Computed values

According to r2SCAN+U, Sr3Mn2MoO9 (space group P-3m1) has a modulus of the molybdenum nuclear quadrupole coupling e²Qq/h of 0.062 MHz and a highest nuclear quadrupole resonance frequency of molybdenum of 0.018 MHz.
At the r²SCAN level, Ca2LaRh9 (space group R-3m, No. 166) shows a modulus of the lanthanum nuclear quadrupole coupling e²Qq/h of 37.5 MHz and a highest nuclear quadrupole resonance frequency of lanthanum of 8.03 MHz.
According to r²SCAN, ordered CaMg0.5Zn1.5 (space group R-3m, No. 166) has a modulus of the magnesium nuclear quadrupole coupling e²Qq/h of 1.08 MHz, a highest nuclear quadrupole resonance frequency of magnesium of 0.325 MHz, a Zn-site V_zz of 1.20 ×10²¹ V/m², an asymmetry parameter η of the Zn EFG tensor of 0.52, a modulus of the zinc nuclear quadrupole coupling e²Qq/h of 3.54 MHz and a highest nuclear quadrupole resonance frequency of zinc of 1.01 MHz.
At the r²SCAN level, KLiN2H4S2O6 (space group P2_1, No. 4) shows a modulus of the lithium nuclear quadrupole coupling e²Qq/h of 0.029 MHz and a highest nuclear quadrupole resonance frequency of lithium of 0.016 MHz.
According to r²SCAN, ScV6Ge6 (space group P6/mmm, No. 191) has a modulus of the vanadium nuclear quadrupole coupling e²Qq/h of 7.79 MHz and a highest nuclear quadrupole resonance frequency of vanadium of 1.57 MHz.
At the r²SCAN level, Ba2Pt4ZnSn3 (space group P-4m2) shows a modulus of the zinc nuclear quadrupole coupling e²Qq/h of 12.5 MHz and a highest nuclear quadrupole resonance frequency of zinc of 3.74 MHz.
According to r²SCAN, Na3Ca2NbO6 (space group Fddd, No. 70) has a modulus of the niobium nuclear quadrupole coupling e²Qq/h of 12.0 MHz and a highest nuclear quadrupole resonance frequency of niobium of 1.94 MHz.
According to r²SCAN, Ti6C3O2N (space group C2/m, No. 12) has a modulus of the nitrogen nuclear quadrupole coupling e²Qq/h of 0.221 MHz and a highest nuclear quadrupole resonance frequency of nitrogen of 0.204 MHz.